{"formula": "zinc-blende GeSi", "sg": "F-43m", "case": "interstitial Zn, ordered model, neutral, 1e20 defects/cm³", "xc": "r²SCAN + T-matrix and Boltzmann transport", "remark": "this method missed its lab check; the real, disordered material conducts heat much less well", "average phonon-defect scattering rate at 0.5 THz due to force-constant changes only [ns⁻¹]": 0.010, "average phonon-defect scattering rate at 1 THz due to force-constant changes only [ns⁻¹]": 0.16, "average phonon-defect scattering rate at 1.5 THz due to force-constant changes only [ns⁻¹]": 0.92, "average phonon-defect scattering rate at 2 THz due to force-constant changes only [ns⁻¹]": 5.0, "average phonon-defect scattering rate at 3 THz due to force-constant changes only [ns⁻¹]": 42, "average phonon-defect scattering rate at 4 THz due to force-constant changes only [ns⁻¹]": 28}